Ta2Te2S in P21/m by r2SCAN meta-GGA → ΔEf -0.62 eV per atom
shirokshinite (K0.5Na0.5MgSi2O5F) by r2SCAN meta-GGA → ΔEf -3.09 eV per atom